Computed values

According to GGA-PBEsol, ZrAgAl(11-20) surface in P-6m2 (6.7 Å film) has a surface energy per unit area of 1.74 J m⁻².

At the r²SCAN level, ZrPdSn(100) surface in Pnma (13.0 Å film) (remark: doubtful: it includes the strain energy of another functional's geometry) shows a surface energy per unit area of 1.55 J m⁻².

At the r²SCAN level, SrAuZn<sub>3</sub>(100) surface in I4mm (4.3 Å film) shows a surface energy per unit area of 0.86 J m⁻².

At the GGA-PBEsol level, the (100) surface of LaRh2SbAs in P4/nmm (4.4 Å film) shows a surface energy per unit area of 1.06 J m⁻².

According to GGA-PBEsol, Np<sub>2</sub>Rh<sub>2</sub>In(100) surface in P4/mbm (7.5 Å film) has a surface energy per unit area of 1.65 J m⁻².

According to GGA-PBEsol, Ni<sub>5</sub>Ga<sub>4</sub>Al(110) surface in P4/mmm (8.2 Å film) has a surface energy per unit area of 1.39 J m⁻².

At the LDA level, Zr<sub>2</sub>Al<sub>3</sub>(100) surface in Fdd2 (11.9 Å film) (remark: doubtful: it includes the strain energy of another functional's geometry) shows a surface energy per unit area of 2.00 J m⁻².

At the PBEsol+D3(BJ) level, wurtzite-derived Mg<sub>2</sub>SbN<sub>3</sub>(110) surface (5.1 Å film) (remark: doubtful: it includes the strain energy of another functional's geometry) shows a surface energy per unit area of 2.11 J m⁻².